Calculated properties

When CoRuSi2Sr in I-4m2 is calculated with r²SCAN, the cell volume per atom is 17.5 Å³ per atom.